Simulation summary

Task: estimate the r²SCAN result for orthorhombic Sc-Ir-Pt-In compound Sc₂IrPtIn₄ (Amm2).
Answer: E_form -0.67 eV per atom

Task: estimate the r²SCAN result for tetragonal NbCuGeSi (P4/nmm).
Answer: E_form -0.35 eV per atom

Task: estimate the r²SCAN result for monoclinic Pd-Cu compound Pd₃Cu₇ (C2/m).
Answer: E_form -0.10 eV per atom

Q: What does r²SCAN give for monoclinic AgGaO(SeO₄) (C2/c)?
A: The E_form is -0.98 eV per atom.